First-principles data

optB88-vdW//rev-vdW-DF2 predicts that the reaction Ir(CH2CHCH2)(CO)2* → Ir(CO)2* + CH2CHCH2* on Al/Ir-terminated IrAl(110) (remark: this method puts whole depositions too far uphill) has a reaction energy (each species adsorbed separately) of -0.12 eV.
DD-r2SCAN predicts that a P_N-V_N pair in wurtzite AlN (in the most stable geometry along its diffusion pathway) (remark: a rival form or path lies close; not checked against measurements) has a lowest principal value of the elastic dipole (positive if it expands the crystal) (charge +1, Fermi level at the valence band top) of 16.3 eV, a middle principal value of the elastic dipole (positive if it expands the crystal) (charge +1, Fermi level at the valence band top) of 16.8 eV and a highest principal value of the elastic dipole (positive if it expands the crystal) (charge +1, Fermi level at the valence band top) of 22.8 eV.
r2SCAN + a Boltzmann size-effect model predicts that LaPd (Cmcm) (single-crystalline, specularity parameter p = 0, average over crystal orientations) (remark: not checked against measurements; its bulk resistivity comes from a calculation that missed its lab check) has a square-wire resistivity at 295 K (5 nm wide) of 49.7 μΩ cm, a square-wire resistivity at 295 K (10 nm wide) of 36.2 μΩ cm, a square-wire resistivity at 295 K (20 nm wide) of 29.6 μΩ cm and a square-wire resistivity at 295 K (50 nm wide) of 25.9 μΩ cm.
r²SCAN predicts that interstitial H in amorphous Ga-Zn oxide (Ga:Zn = 1:5) (150-atom sample no. 3) (remark: a learned potential made the glass; not checked against measurements) has a mean energy over all O sites, relative to the most stable form found (charge +1) of 0.73 eV and a standard deviation of the energy over all O sites (charge +1) of 0.38 eV.
PBE0-D3(BJ)//ωB97X-D3(BJ) gives gaseous RuFCl3 (name: trichlorofluororuthenium) (remark: not checked against measurements; a ground state's spin is unsure) a vertical ionization energy of 9.85 eV, an adiabatic ionization energy of 9.76 eV, a vertical electron affinity of 2.85 eV and an adiabatic electron affinity of 4.31 eV.
DLPNO-CCSD(T)/CBS//B3LYP-D4 plus ωB97M-V/SMD solvation gives the aqueous cleavage of the Si-O bond of Si(SiH3)3-OH (a cluster model of silicon) by HF (3 further explicit waters, etchant at 1 mol/L, associative path) (remark: this method missed its lab check; the change with temperature is unreliable) a log10 of the Eyring rate per bond in s⁻¹ (80 °C, 1 mol/L of etchant) of -1.4.
B2GP-PLYP-D3(BJ)//ωB97X-D3(BJ) gives the gas-phase ion-pair formation e⁻ + (CF3)2CHOH → CF3CH(O)CF3⁺ (rearranged) + H⁻ + e⁻ (parent molecule: hexafluoroisopropanol) (remark: not checked against measurements) a thermochemical threshold energy at 0 K of 12.23 eV.
PBE0-D3(BJ)//ωB97X-D3(BJ) predicts that gaseous HfH2F (name: fluorodihydridohafnium) (remark: not checked against measurements; a structure keeps a stray imaginary mode) has a vertical ionization energy of 8.04 eV, an adiabatic ionization energy of 7.46 eV, a vertical electron affinity of 0.54 eV and an adiabatic electron affinity of 0.56 eV.
RPBE on rescaled r2SCAN geometries predicts that Si on one Al site paired with F displaced from the center of a second, vacant Al site in Al (Fm-3m) (supercell of 108 sites, pair distance 4.11 Å, ideal sites 2.82 Å apart, no shared host neighbours, F with 3 neighbouring Al) (remark: the same calculation in r2SCAN missed its lab check on indium's pairs in Cu and Ag; takes r2SCAN's k-mesh correction, which is too large for this functional; may include binding to the vacancy beside F) has a binding energy (positive if they attract) of 0.050 eV.
r²SCAN gives Fe on Al's site at the intrinsic stacking fault on (111) in AlAs (F-43m) (charge 0) (remark: not checked against measurements) a segregation energy (on the site nearest the fault plane, negative if bound) of -0.003 eV, a segregation energy (on the lowest site near the fault, negative if bound) of -0.013 eV and a change in the fault energy per 1% of sites (estimated for a dilute random solution) of -0.1 mJ/m².
transition-state theory on r2SCAN+rVV10 predicts that a lone Mo adatom on the Al-alloyed Cu(111) surface, with Al in 25% of top-layer sites (remark: not checked against measurements; the added element's arrangement is assumed; only a scale, as the barrier is under 3 kT) has a rate per path of hopping in the easiest direction (400 °C) of 6.4e+10 s⁻¹.
r2SCAN+rVV10 on rescaled rev-vdW-DF2 geometries gives one B atom filling a single Si vacancy in the top atomic layer of the Si-terminated (021) facet of ZrSi2 (axes c < a < b) (remark: the same calculation in rev-vdW-DF2 missed its lab check on pure metals) a substitution energy (B taken from gaseous BH3 minus 3/2 H2, Si returned to solid Si) of 0.20 eV and a segregation energy (from the like site 5.6 Å deep, negative if this site is favored) of 0.68 eV.
transition-state theory on RPBE//r2SCAN+rVV10 predicts that the reaction Si2H6(g) → Si2H5* + H* (dissociative adsorption) at the two atoms of one dimer (bare Si and bare Si) on clean Si(001)-2x1, one C in the nearest non-bonded like site of the top layer (2.36 nm² surface cell) (remark: r2SCAN+rVV10 missed its lab check on barriers) has a log10 of the rate of crossing the barrier in s⁻¹ (from the gas at 1 Torr, per free site, 400 °C) of -0.2, a log10 of the rate of crossing the barrier in s⁻¹ (from the gas at 1 Torr, per free site, 600 °C) of 0.3, a log10 of the rate of crossing the barrier in s⁻¹ (from the gas at 1 Torr, per free site, 800 °C) of 0.6 and a log10 of the rate of crossing the barrier in s⁻¹ (from the gas at 1 Torr, per free site, 1000 °C) of 0.9.
rev-vdW-DF2 gives an ordered monolayer of the alcohol C12H26O (R-OH → RO* + ½ H2, R = dodecyl) on bare Mo(110) (3.58 molecules per nm², 1 per cell) (remark: this kind of calculation missed its lab check) a monolayer thickness (from the uncoated surface's top atom to the molecules', not counting H) of 11.6 Å.
r2SCAN+rVV10 predicts that Ta/N co-substituted tetragonal ZrO2 of space group P42/nmc, with Ta on 12.5% of cation sites and N on 6.25% of anion sites (zero external stress, random alloy modelled by one Zr28Ta4O60N4 SQS) (remark: this method missed its lab check) has a mean static permittivity (at fixed strain) of 47.2, a lowest principal static permittivity (at fixed strain) of 19.4, a middle principal static permittivity (at fixed strain) of 55.4 and a highest principal static permittivity (at fixed strain) of 66.7.
RPBE on rescaled PBEsol geometries gives a free-standing (110) slab, 3.99 nm thick, of CoAl (Pm-3m) ([1-10] transport, 20 ML slab, 300 K) (remark: not checked against measurements) a ballistic conductance per width of 18.8 G₀/nm, a ballistic conductance per cross-sectional area of 0.359 ×10¹⁵ S/m², a ratio to the bulk's ballistic conductance per area of 0.857 and a ratio to the bulk's conductivity (at the same constant relaxation time) of 0.710.
PBEsol on r2SCAN+rVV10 geometries predicts that a freestanding anatase (I41/amd) TiO2 (112) slab with 6 cation layers (-2% in-plane biaxial strain, unpassivated) (remark: not checked against measurements; these methods wrongly put other TiO2 phases below rutile) has an energy relative to the bulk rutile (P42/mnm) phase without strain of 230.7 meV per cation and an energy of the equally strained crystal that it was cut from relative to the bulk rutile (P42/mnm) phase without strain of -44.4 meV per cation.
rev-vdW-DF2//r2SCAN+rVV10 predicts that the etch step (*Si)SiBr3 + Br(g) → *Si• + SiBr4(g) (Br• breaking the last Si-Si back bond) on Si(111), with one H on each top Si atom (1.15 nm² cell) (remark: not checked against measurements; without the halogen atom's spin-orbit coupling) has an adsorption energy before reaction (negative if bound) of -0.41 eV and a reaction energy (from the separated reactants to the separated products) of -0.83 eV.
PBEsol gives randomly placed Rh vacancies in RhSi (Pnma) (12.0 per 100 lattice sites, or 24% of the Rh sites) a density of states at the Fermi level of 0.33 states/(eV atom).
HSE06 predicts that AlN (wurtzite), Be content 4.17% and Ge content 4.17% of cation sites (zero external stress, random alloy modelled by one Al44Be2Ge2N48 SQS) (remark: the same calculation in r2SCAN+rVV10 missed its lab check) has an electromechanical coupling kt² of 6.4 %.
HSE06 on r2SCAN geometries predicts that InGaZnO4 (R3m) with Ti on 11.1% of the In sites (1.4×10²¹ cm⁻³) (crystal with Ga and Zn in separate layers, periodic array of neutral dopants, at the undoped r2SCAN lattice, no spin-orbit coupling) (remark: not checked against measurements; the conduction band edge is ill-defined) has a shift on doping of the lowest level into which the conduction band edge splits (majority spin) of -0.131 eV, a spectral weight of the lowest level into which the conduction band edge splits (majority spin) of 22 %, a shift on doping of the second-lowest level into which the conduction band edge splits (majority spin) of 0.188 eV and a spectral weight of the second-lowest level into which the conduction band edge splits (majority spin) of 76 %.
r2SCAN+rVV10 gives one Rh atom on free-standing pristine monolayer 1T-ZrS2 (remark: this method missed its lab check; may not be converged) an energy relative to the free atom (at the transition state for passing through) of -2.10 eV and an energy relative to bulk Rh (at the transition state for passing through) of 3.69 eV.
ωB97M-V/SMD//B3LYP-D4 gives the first transition state in the aqueous cleavage of the Ge-Si bond of Ge(SiH3)(OH)2-SiH3 (a cluster model of SiGe) by two HF (3 further explicit waters, etchant at 1 mol/L, its parts already together, direct path with no adduct; at this point: Ge-F forms and Ge-Si breaks) a Ge-Si Wiberg bond order (bond to the leaving group) of 0.08, an intrinsic atomic orbital charge on the central Ge of 1.34 e, an intrinsic atomic orbital charge on the leaving Si of -0.26 e and a Ge-F Wiberg bond order (forming bond) of 0.58.
LAK on r2SCAN geometries predicts that a Ga atom (bonded to 4 O at 1.84 to 1.90 Å) (the higher in coupling of 2 such) in In-Ga-Zn oxide (amorphous, 4:2:3 metal atomic ratio) (non-defective cell, melt-quench realization 1) (remark: such values missed their lab check; a learned potential made the glass) has a quadrupole coupling C_Q of ⁷¹Ga of -13.0 MHz.